{"formula": "Na2PdC2", "sg": "P-3m1", "xc": "r²SCAN", "isotropic average of the static dielectric tensor": 10.6, "mean polar optical phonon energy [meV]": 23, "average phonon energy [meV]": 42}
{"formula": "ordered ZnSe₀.₅S₀.₅", "sg": "No. 160", "xc": "r²SCAN", "isotropic average of the static dielectric tensor": 9.1, "mean polar optical phonon energy [meV]": 36, "average phonon energy [meV]": 23}